Simulation summary

Calculations on TiN(111), with a full layer of F in the places of the next N with r2SCAN+rVV10 (remark: an idealized termination) yield a d-band centre of top-layer Ti relative to the Fermi level of 0.63 eV.